Calculated properties

| crystal | system | theory | remark | threshold recoil energy E_th [eV] | ratio of the threshold recoil energy T_th to the fixed-atom removal energy E_rem |
|---|---|---|---|---|---|
| Si0.5Ge0.5(100)-(2×1), with one H on each dimer atom, then modified (added O: 19.6 per nm²) | recoil ejection of H from the surface, kick along the outward normal to the H atom, which has 1 H-O bond to the surface and lies 0.63 Å below the highest atom, 1.22 nm² cell at 0 K | r2SCAN molecular dynamics | not checked against measurements | 5.52 | 1.06 |
| α-cristobalite SiO2(101) with 4.9 OCH3 per nm² | recoil ejection of SiO(CH3) from the surface, kick along the outward normal to the group SiO(CH3) as a whole, which has 3 Si-O bonds to the surface and whose Si lies 3.33 Å below the highest atom, 1.63 nm² cell at 0 K | r2SCAN molecular dynamics | not checked against measurements; a weaker kick already tears the group apart; the threshold for a recoil of one of its atoms alone could be quite different | 30.8 | 1.93 |